{"compound": "reaction SiH4* → SiH3* + H* on Si-terminated IrSi(011) (axes b < a < c) precovered with 2.5 CH2CHCH2 per nm²", "system": "1.57 nm² cell", "method": "r²SCAN+rVV10//rev-vdW-DF2", "remark": "the same calculation in rev-vdW-DF2 missed its lab check on clean surfaces' barriers; any barrier to entering the layer is left out; the top lies below the separated reactants or products", "saddle-point energy with respect to the gaseous reactant [eV]": -0.25}
{"compound": "amorphous mixed oxide of indium, gallium and zinc in the atomic proportions 2:3:1", "system": "O atom (bonded to 1 In and 3 Ga; 3.99 Å from the defect) at an O vacancy (charge +2; the missing O was bonded to 2 In and 2 Ga; nearest metals Ga at 2.2 Å, In at 2.4 Å, In at 2.5 Å, Ga at 3.0 Å and Ga at 3.3 Å)", "method": "r²SCAN", "remark": "such values missed their lab check; a learned potential made the glass", "¹⁷O NMR quadrupolar coupling parameter C_Q [MHz]": 2.98, "asymmetry parameter η of the electric field gradient tensor": 0.36}
{"compound": "unpassivated Cu(111) surface", "system": "reaction MoF6 → MoF5* + F* (dissociative adsorption), 0.88 nm² cell", "method": "r²SCAN+rVV10", "remark": "not checked against measurements", "adsorption energy before reaction, E(adsorbed) − E(separated) [eV]": -1.55}
{"compound": "wurtzite AlN", "space_group": "#186", "system": "Zr on the Al site (Zr_Al), charge -1, spin 1, about C3v symmetry, nucleus: N with 3 Al at 1.83 to 1.86 Å and 1 Zr at 2.14 Å, 2.14 Å from the atom with the most spin, mean of 3 alike", "method": "HSE06", "¹⁴N A-tensor eigenvalue of smallest magnitude [MHz]": 1.41, "intermediate-magnitude principal value of the ¹⁴N hyperfine tensor [MHz]": -1.51, "largest-magnitude principal value of the ¹⁴N hyperfine tensor [MHz]": -1.88, "core spin-polarisation contribution to the ¹⁴N Fermi contact term [MHz]": -0.51}
{"compound": "otherwise H-covered diamond(111)", "system": "reaction H(g) + SiH3* → SiH2* + H2(g) (abstraction by a radical) at a surface C atom, a neighbouring C bears H, 0.88 nm² cell", "method": "ωB97M-V//r²SCAN+rVV10 with a CCSD(T) cluster correction", "remark": "not checked against measurements", "adsorption energy before reaction, E(adsorbed) − E(separated) [eV]": 0.07, "energy of the separated products relative to the separated reactants [eV]": -0.67, "energy of the adsorbed products relative to the separated reactants, before desorption [eV]": -0.73, "product desorption energy [eV]": 0.06}
{"compound": "clean TiN(100) surface", "system": "surface Ti atom (bonded to 5 N, and to N of the adsorbate; 0.2 Å above the adsorbate-free surface's top heavy atom) beside the adsorbed product of the step SiMe3(NHSiMe3) → SiMe3* + NHSiMe3*, coverage 0.86 per nm²", "method": "r²SCAN ΔSCF on r²SCAN+rVV10 geometries", "remark": "its lab check passed, but had no case like this; the program warned about the relaxation's electronic state; the product may have lower forms", "Ti 2p3/2 relative binding energy (substrate line set to zero) [eV]": 0.59, "initial-state contribution to the Ti 2p3/2 core-level shift relative to the substrate peak [eV]": 0.58, "Ti 2p3/2 XPS shift due to final-state effects, measured from the substrate's own peak [eV]": 0.01}
{"compound": "molybdenum silicide MoSi2", "space_group": "#139", "system": "Be diffusing by the vacancy mechanism, on Si's site, paired with a vacancy of Si, rich limits set by the pure elements or spontaneous vacancies, ignoring other compounds", "method": "RPBE on r²SCAN geometries", "remark": "the same calculation in r2SCAN missed its lab check; may not be converged with the cell's size; diffusion in real samples may be far faster", "activation energy of diffusion with equilibrium vacancies, Mo-rich [eV]": 2.42, "activation energy of diffusion with equilibrium vacancies, Si-rich [eV]": 3.11}
{"compound": "wurtzite Al0.67Sc0.33N with Mg on 4.17% of the cation sites and Si on 4.17% of the cation sites", "system": "stress-free, one quasi-random Al28Sc16Si2Mg2N48 cell, uniform polarization reversal through the layered hexagonal structure", "method": "r²SCAN+rVV10", "average relative displacement of anions and cations on polarization reversal [Å]": 1.062, "effective charge of an anion over its travel [e]": -3.03}